Simulation summary

- methylated amorphous SiO2 with 2.8 Si-CH3/nm² and 1.4 OH/nm² (model of SiOCH), H2 adsorbed on a full inhibitor layer of butyl(dimethylamino)dimethylsilane (bound by SiMe2(nBu)(NMe2) + H* → SiC6H15* + C2H7N; 0.7 per nm²), A = 1.45 nm² per cell: HSE06-D3(BJ)//r2SCAN+rVV10 (remark: r2SCAN+rVV10 missed its lab check on layers' densities and losses; one patch of a glass that a learned potential made; the slab may have a lower form) E_ads of the molecule (negative = bound) -0.05 eV